Q: What does DFT-r2SCAN give for Sr$_3$IrIn (space group Pmmn)?
A: The λ$_{dip}$ (reflectance) is 550 nm and the reflectivity at the dip is 44 %.

Q: What does DFT-r2SCAN give for Mg$_5$HfPd$_6$ (space group Immm)?
A: The interband ε$_2$ at 3 eV is 8.1 and the interband ε$_2$ at 5 eV is 4.9.